Simulation summary

## lanthanum lutetium oxide (space group P3m1), +2% biaxial strain in (0001), no Poisson relaxation
PBEsol results
remark: without LO-TO splitting
highest zone-center phonon: 509 cm-1

## chalcopyrite CdSnAs2 (space group I-42d)
PET-OMat-S (machine-learned potential) results
volume: 29.6 Å³/atom